{"compound": "La2MnPt3Sb4", "space_group": "No. 115", "system": "Sb-121 Mossbauer data", "method": "r²SCAN", "mean isomer shift against InSb [mm/s]": 0.97}
{"compound": "Ba5SrS6", "space_group": "No. 12", "method": "r2SCAN+rVV10 shifted to the HSE06 gap", "refractive index at long wavelengths": 2.10, "electronic permittivity": 4.40, "refractive index at 589 nm": 2.19, "birefringence at long wavelengths": 0.001, "birefringence at 589 nm": 0.001, "Abbe number": 15}
{"compound": "Rb4LiPu3O12", "space_group": "No. 87", "method": "r2SCAN+U", "nearest neighbours (Pu–O) [Å]": 1.85, "nearest neighbours (Li–O) [Å]": 2.41, "nearest neighbours (Rb–O) [Å]": 3.03}
{"compound": "TbPtP", "space_group": "No. 187", "method": "r²SCAN", "bulk modulus [GPa]": 139}
{"compound": "Pb5MnS6", "space_group": "No. 12", "method": "r2SCAN+rVV10", "electron mass (at 13° from the normal to the bc plane) [m_e]": 0.21, "electron mass (at 13° from c) [m_e]": 0.25, "electron mass (along b) [m_e]": 0.31}
{"compound": "Zr6IrP2", "space_group": "No. 189", "method": "r²SCAN", "states at the Fermi level [per eV per atom]": 0.93}
{"compound": "ZnInGaSn", "space_group": "F-43m", "method": "r²SCAN", "energy of formation [eV/atom]": 0.20}
{"compound": "Ba3AuAl4", "space_group": "No. 59", "method": "r²SCAN", "elastic constant (C44) [GPa]": 0.7, "elastic constant (C55) [GPa]": 25.2, "elastic constant (C66) [GPa]": 15.4}